r²SCAN+D3(BJ) gives a lead atom occupying an aluminum lattice site (next to 1 In and 3 Se) in InGa2AlSe4 in P3m1 (1/6 substitution) a substitution energy of 1.69 eV.